PtPdTe$_{3}$Se [No. 156], 2D slab, 2 layers | HSE06+D3(BJ) | density of electronic states g(E) within roughly 0.2 eV on either side of the Fermi level: 0.401 states/eV per atom
ordered Hf$_{0.5}$Zr$_{0.5}$N [No. 59] | GGA-PBEsol | density of electronic states g(E) within roughly 0.2 eV on either side of the Fermi level: 0.267 states/eV per atom | Voigt–Reuss–Hill shear modulus: 164.5 GPa | polycrystalline Young's modulus (Hill): 410.5 GPa | ν$_{H}$: 0.248 | isotropic aggregate V$_{P}$: 6.786 km/s | transverse sound velocity v$_{t}$ of the polycrystalline aggregate: 3.929 km/s
ScZr$_{2}$Fe, film, in (001) orientation,, about 8 Å thick (on the ordered crystal's own axes), with Co for the outermost Fe | HSE06 | density of electronic states g(E) within roughly 0.2 eV on either side of the Fermi level: 0.547 states/eV per atom | degree of spin polarisation around E$_{F}$: 7.27 % | maximum atom-resolved spin moment: 1.876 Bohr magnetons
ScMo$_{5}$(100) slab [No. 65], 11.1 Å film | r2SCAN+SOC | density of electronic states g(E) within roughly 0.2 eV on either side of the Fermi level: 0.776 states/eV per atom